Simulation summary

At the optB88-vdW//rev-vdW-DF2 level, the reaction Si2H6* → SiH3SiH2* + H* on Si-terminated CoSi2(111) precovered with 2.7 Me-amd per nm² (1.49 nm² cell, Me-amd: N,N'-dimethylacetamidinate) (remark: the same calculation in rev-vdW-DF2 missed its lab check on clean surfaces' barriers; the layer rearranges into a lower form than its reference; the layer rearranges into a higher form than its reference, and a lower one may exist; the layer has a lower arrangement that the search missed) shows a reverse activation barrier from the separately adsorbed products of 1.16 eV.
According to RPBE//rev-vdW-DF2, the surface reaction SiH₃Cl_ad → SiH₃_ad + Cl_ad on Si-terminated NbSi₂(101̄2) in the presence of 5.2 coadsorbed I per nm² (simulation cell of 1.53 nm² in the surface plane) (remark: the layer rearranges into a higher form than its reference, and a lower one may exist; an adsorbed state may be short-lived; the saddle has no imaginary mode on a rigid slab; the surface itself rearranges) has a reverse activation barrier from the separately adsorbed products of 1.25 eV.
According to rev-vdW-DF2, the reaction SiH3Cl* → SiH3* + Cl* on Si-terminated MnP-type RhSi(011) (axes b < a < c) precovered with 4.4 CH2CHCH2 per nm² (simulation cell of 1.58 nm² in the surface plane) (remark: this method missed its lab check on clean surfaces' barriers; the layer rearranges into a higher form than its reference, and a lower one may exist; the path may rise further; only an estimate, as no saddle converged) has a reverse activation barrier from the separately adsorbed products of 1.62 eV and an energy of the transition state relative to the gas-phase reactant of 0.97 eV.
At the rev-vdW-DF2 level, the reaction Al(CH3)3* → Al(CH3)2* + CH3* on Al-terminated RuAl(100) precovered with 6.5 CH3 per nm² (1.07 nm² cell) (remark: this method missed its lab check on clean surfaces' barriers; the layer rearranges into a higher form than its reference, and a lower one may exist; an adsorbed state may be short-lived; only an estimate, as no saddle converged) shows a reverse activation barrier from the separately adsorbed products of 0.68 eV.
At the optB88-vdW//rev-vdW-DF2 level, the reaction SiH3CH3* → CH3* + SiH3* on Si-terminated tetragonal MoSi2(112) precovered with 6.5 CH3 per nm² (1.24 nm² cell) (remark: the same calculation in rev-vdW-DF2 missed its lab check on clean surfaces' barriers; the surface itself rearranges; the layer rearranges into a higher form than its reference, and a lower one may exist; the layer has a lower arrangement that the search missed; the barrier may be far too high, as the path may not begin at the reactant's lowest pose; counts from the reactant's rearranged layer; the top may be too high, as its layer is in a higher form than the reactant's; may include a further rebuilding of the surface) shows a reverse activation barrier from the separately adsorbed products of 2.35 eV.
According to RPBE//rev-vdW-DF2, the reaction HCN* → CN* + H* on Ir(111) precovered with 6.8 CN per nm² (simulation cell of 1.03 nm² in the surface plane) (remark: the layer rearranges into a higher form than its reference, and a lower one may exist; the barrier may be too high, as the path starts above the reactants' lowest state; the search may have missed a lower arrangement of the layer) has a reverse activation barrier from the separately adsorbed products of 0.40 eV.
At the rev-vdW-DF2 level, the reaction cyclo[C(CH2)CCHCHCH]* → cyclo[C(CH)CCHCHCH]* + H* on Si-terminated PtSi(011) (axes b < a < c) precovered with 15.8 Si per nm² (simulation cell of 1.58 nm² in the surface plane) (remark: this method missed its lab check on clean surfaces' barriers; the surface itself rearranges; the layer rearranges into a lower form than its reference; an adsorbed state may be short-lived; the layer rearranges into a higher form than its reference, and a lower one may exist; the search may have missed a lower arrangement of the layer) shows a reverse activation barrier from the separately adsorbed products of 1.07 eV.
At the rev-vdW-DF2 level, the reaction cyclo[CCHCHCHCHCH]* → cyclo[CCCHCHCHCH]* + H* on Ru/Si-terminated CsCl-type RuSi(110) precovered with 12.3 Si per nm² (0.97 nm² cell) (remark: this method missed its lab check on clean surfaces' barriers; the barrier may be too high, as the path starts above the reactants' lowest state; the surface itself rearranges) shows a reverse activation barrier from the separately adsorbed products of 1.20 eV and an energy of the transition state less that on the clean surface, both relative to the gas of 0.02 eV.